Computed values

[r2SCAN] TaFeRuPt (Pmmm): V_zz(Ta) = -1.68 ×10²¹ V/m², asymmetry parameter of the electric field gradient at Ta = 0.34, magnitude of C_Q(Ta) = 129 MHz, highest Ta NQR frequency = 27.2 MHz
[r2SCAN] ScHfAu2Ga2 (P-6m2): V_zz(Au) = 19.4 ×10²¹ V/m², asymmetry parameter of the electric field gradient at Au = 0.00, magnitude of C_Q(Au) = 256 MHz, highest Au NQR frequency = 128 MHz
[r2SCAN] La3RhSi3 (C2/m): V_zz(Rh) = 6.53 ×10²¹ V/m², asymmetry parameter of the electric field gradient at Rh = 0.09
[r2SCAN] Pt2InGe2 (C2/m): V_zz(Pt) = -14.0 ×10²¹ V/m², asymmetry parameter of the electric field gradient at Pt = 0.94